InSc$_{3}$N$_{4}$ [No. 12], ordering with C2/m symmetry, 46% of pairs unlike | PW91 (remark: doubtful: it includes the strain energy of another functional's geometry) | ΔH$_{f}$: -1.58 eV/atom
PbHfSr$_{2}$O$_{6}$ [No. 25] | DFT (PBEsol) | ΔH$_{f}$: -2.57 eV/atom
Ga$_{5}$BN$_{4}$As$_{2}$ [No. 156] | r2SCAN meta-GGA | ΔH$_{f}$: -0.33 eV/atom
RuNiSi2 [P21] | PET-OMat-S (machine-learned potential) | ΔH$_{f}$: -0.59 eV/atom